- D019 WCo3: PBEsol+DMFT largest lasting moment of a d shell in the paramagnet 0.217 μB, largest instantaneous moment of a d shell 1.452 μB
- Hf3 S4 Se4 Zr1 [P2/m]: DD-r²SCANH calculated widest gap near the Fermi level 1.366 eV, calculated gap between filled and empty levels 1.366 eV